Computed values

InGa2AlP4 [P-4m2] by DFT-PBEsol -> a-axis lattice constant 3.923 angstrom, length of lattice vector c 11.14 angstrom
HfTa3C4 [Pm-3m], point defect B(C) (next to 2 Hf and 4 Ta), site fraction 1/16 by DFT-PBE (remark: doubtful) -> near-Fermi-level density of states (DOS, window half-width ≈ 0.4 eV) 0.301 states/eV per atom
monoclinic gallium(III) sulfide(010) slab [Cc], 13.1 Å thick by DFT-PBE -> avg. NN distance r_NN 2.269 angstrom, film thickness t from the outermost nuclear positions 13.01 angstrom, smallest interatomic separation 2.192 angstrom
CoVP2 [P6_3/mmc] by MACE-MPA-0 (machine-learned potential) -> average volume per atom 12.3 Å^3/atom
ScInN2 [C2/m] by DFT (LDA) -> static k value 40.6
Sc2Ge2S5 [P-3m1], two-dimensional (2D) nanosheet, 2 ML by LAK -> IP 6.16 eV
Mo2SeTe3 [P3m1] by DFT-HSE06 -> calculated max. energy gap near E_F 1.030 eV, calculated gap between the highest occupied and lowest unoccupied levels 1.030 eV
4Ha-niobium diselenide, two-dimensional (2D) nanosheet, 4 ML by rev-vdW-DF2 -> near-Fermi-level density of states (DOS, window half-width ≈ 0.2 eV) 0.875 states/eV per atom
W2Se3Te [C2/m] by rev-vdW-DF2 -> heat of formation -0.41 eV atom⁻¹
TiVO4(100) slab [P-42_1m], 4.6 Å thick by DFT-PBE -> net magnetization 0.17 Bohr magnetons per atom
InGaN2 [Cm], Si substituting for Ga (site 2 of 3), 1 in 9 by PET-MAD-S 1.6 (machine-learned potential) -> substitutional energy -1.35 eV
zincblende SiGe(110) slab, hydrogen-terminated film, 5.9 Å thick by DFT-PBE -> IP 4.72 eV